DFT results

[hybrid DFT (HSE06)] SnTa2O6 in C2/c: calculated VBM–CBM gap = 3.1 eV